Calculated properties

With r2SCAN, we obtain for ReAu3Cu [C2/c] (-3% biaxial strain in the (100) plane, other dimensions held) a net moment of 0.41 μB per atom.
Calculations on KMn2F7 [Cmmm] with LDA yield a net moment of 0.80 μB per atom.
Calculations on NbFe2Pd8 [C2/m] with HSE06 yield a net moment of 0.67 μB per atom.
Calculations on VTe2 [R3m] (at 1.5 GPa) with rev-vdW-DF2 yield a net moment of 0.27 μB per atom.
With PBEsol+SOC, we obtain for NbFeAs [P-62m] (remark: not the ground state) a net moment of 0.17 μB per atom.
With MS2, we obtain for B19 TiAu martensite (+1.5% uniaxial strain along [010]) a net moment of 0.56 μB per atom.
Calculations on MgMnW2O8 [P2] (spins up-up-down) with PBEsol yield a net moment of 0.14 μB per atom.
Calculations on PuRu [Pm-3m] with r2SCAN (remark: doubtful) yield a net moment of 2.13 μB per atom.